Calculated properties

When the Ni(111) surface covered with Me-amd ligands (1.32 nm² cell, Me-amd: N,N'-dimethylacetamidinate) is calculated with RPBE//rev-vdW-DF2 (remark: not checked against measurements), the mean formation energy per adsorbate (0.8 per nm², against CH4(g), NH3(g) and H2(g)) is 5.39 eV, the mean formation energy per adsorbate (1.5 per nm², against CH4(g), NH3(g) and H2(g)) is 5.54 eV, the mean formation energy per adsorbate (2.3 per nm², against CH4(g), NH3(g) and H2(g)) is 5.64 eV, the mean formation energy per adsorbate (3.0 per nm², against CH4(g), NH3(g) and H2(g)) is 5.68 eV and the mean formation energy per adsorbate (3.8 per nm², against CH4(g), NH3(g) and H2(g)) is 6.25 eV.
When the gas-phase dissociation InMe(OSiMe3)⁻ → In(OSiMe3)⁻ + CH3 is calculated with ωB97M-V//ωB97X-D3(BJ) (remark: not checked against measurements), the dissociation energy at 0 K is 2.29 eV.